Computed values

Calculations on Sn(Si) in tetragonal VSi2 (#139) (1 in 18) with r2SCAN meta-GGA yield a substitution energy of 2.09 eV.
With OFR2, we obtain for orthorhombic CoPd7Pt (#44) a net magnetic moment μ of 0.48 μB/atom.
Calculations on a (11-20) slab of trigonal BaMgZn2Ga2 (#164) (8.8 Å film) with MS-PBEl (remark: doubtful: it includes the strain energy of another functional's geometry) yield a specific surface energy of 0.70 J m-2.
With HISS, we obtain for triclinic MgHg2STe2 (#1) a bulk elastic modulus of 48 GPa.
With MACE-MPA-0 (machine-learned potential), we obtain for Sb(Fe) in L10 NiFe (#123) (1 in 16) a substitution energy of 0.48 eV.
Calculations on Cd2HgO3 (R-3m) with DFT (PBEsol) yield a density of states N(E) averaged over approximately E_F ± 0.4 eV of 0.221 states/eV per atom.
With HSE06 hybrid DFT, we obtain for Tl2CO3 (C2/m) an E_f of -1.16 eV per atom. As measured, Tl2CO3 (C2/m) has a formation enthalpy of -700 kJ/mol (298 K).
With SOGGA11, we obtain for hexagonal Ba5Bi3 (#193) a density of states N(E) averaged over approximately E_F ± 0.4 eV of 0.515 states/eV per atom.
With DFT (PBEsol), we obtain for La(Ca) in hexagonal CaCo5 (#191) (1 in 6) (remark: doubtful) a total spin moment m_s of the cell of 45.31 μB.
With r2SCAN meta-GGA, we obtain for rhombohedral Be3Nb (#166) a density of states N(E) averaged over approximately E_F ± 0.4 eV of 0.284 states/eV per atom.
With MS-B86bl, we obtain for a (110) slab of tetragonal ordered MgSe0.5Te0.5 (#122) (8.8 Å film) a computed E_gap of 3.13 eV.
Calculations on orthorhombic BaAl2Se2Te2 (#66) with r2SCAN meta-GGA yield a computed E_gap of 2.52 eV.
Calculations on Sn substituting for Ga in TaZn2Ga4 (I4/mmm) (1 in 16) with HSE06 hybrid DFT yield a density of states N(E) averaged over approximately E_F ± 0.4 eV of 0.330 states/eV per atom.
Calculations on Ge substituting for Al (4-fold site) in Y2Cu4GaAl3 (C222) (1 in 9) with r2SCAN meta-GGA yield a substitution energy of 0.05 eV.
With r2SCAN meta-GGA, we obtain for As(S) in monoclinic CuAlSSe (#9) (1 in 10) an a of 7.725 Å, a unit-cell parameter b of 7.732 Å, a c lattice constant of 6.618 Å, an average distance from the dopant site to its 4 nearest neighbors of 2.360 Å and a relative change in volume per atom of 0.981 %.
Calculations on orthorhombic AgS2TaO7 (#63) with r2SCAN+D3(BJ) (remark: doubtful) yield an electron effective mass of 2.10 m_0.
Calculations on tetragonal YNb2Pd9 (#123) with TM yield a density of states N(E) averaged over approximately E_F ± 0.4 eV of 0.920 states/eV per atom.
With r2SCAN+D3(BJ), we obtain for GaSI (Pmn21) an isotropic shear modulus μ (Hill approximation) of 12.52 GPa, an E_VRH of 30.76 GPa and a ν_VRH of 0.228.
With r2SCAN meta-GGA, we obtain for cubic ordered Ba0.5Sr0.5Ta0.5Nb0.5O3 (#216) an E_f of -3.16 eV per atom.
With SevenNet-0 (machine-learned potential), we obtain for Mn(Cr) in cubic CrCu7 (#225) (1 in 4) a substitution energy of -0.26 eV.
With HSE06 hybrid DFT, we obtain for a (010) slab of orthorhombic SrMgH4 (#36) (13.3 Å film) a specific surface energy of 0.33 J m-2.
With PBE0, we obtain for As(O) (next to 2 Ge and 1 Sn) in orthorhombic ordered Sn0.5Ge0.5O2 (#65) (1 in 16) a computed largest energy gap near the Fermi level of 1.401 eV, a computed highest occupied to lowest unoccupied eigenvalue gap of 1.401 eV, a total spin moment m_s of the cell of 0.999 μB and a largest atomic spin magnetic moment of 0.455 μB.
With r2SCAN+rVV10, we obtain for a (010) slab of orthorhombic Nb2WRuO8 (#65) (6.9 Å film) a workfunction of 4.91 eV.
With r2SCAN+D3(BJ), we obtain for rhombohedral ScBiSe3 (#160) an E_f of -1.18 eV per atom.
Calculations on UPd2Ga (Pnma) with HSE06 hybrid DFT yield a density of states N(E) averaged over approximately E_F ± 0.4 eV of 0.433 states/eV per atom, a spin polarization P close to the Fermi level of 6.36 % and a largest atomic spin magnetic moment of 2.059 μB.
Calculations on v(Ge)[0] in trigonal Ti6Ge2Si (#157) (54-atom cell) with HISS yield a density of states N(E) averaged over approximately E_F ± 0.4 eV of 0.463 states/eV per atom.
With HSE06 hybrid DFT, we obtain for Ba(Mg) (12-fold site) in orthorhombic MgB7 (#74) (1 in 4) (remark: doubtful: the k-points may have missed a band edge, or a crossing of bands) a computed highest occupied to lowest unoccupied eigenvalue gap of 0.194 eV.
Calculations on Ca(Mg)[0] in rhombohedral Ca4Mg3 (#148) (28-atom cell, Ca-rich) with PET-MAD-S 1.6 (machine-learned potential) yield a formation energy of 0.26 eV.
With r2SCAN+rVV10, we obtain for Bi(Zn) in ilmenite-type ZnGeO3 (1 in 8) a computed largest energy gap near the Fermi level of 2.450 eV and a computed highest occupied to lowest unoccupied eigenvalue gap of 0.000 eV.
With OFR2, we obtain for Ru(Rh) in orthorhombic Ca2LaRh (#63) (1 in 6) a density of states N(E) averaged over approximately E_F ± 0.4 eV of 0.745 states/eV per atom.
With DFT (PBEsol), we obtain for a (010) slab of monoclinic PdAuBi4 (#14) (6.8 Å film) a workfunction of 4.18 eV.
Calculations on Sc(Cu)[0] in tetragonal Sc4ZrCu (#123) (24-atom cell) with HSE06 hybrid DFT yield a density of states N(E) averaged over approximately E_F ± 0.4 eV of 1.002 states/eV per atom.